At the TPSS level, ordered Sn₀.₅Ge₀.₂₅Si₀.₂₅ [Pmm2, no. 25] (remark: doubtful: it includes the strain energy of another functional's geometry) shows an E_f of 0.12 eV/atom.
According to DFT-r2SCAN, Ti₅MoAl₁₀ [P4mm, no. 99] has an E_f of -0.45 eV/atom.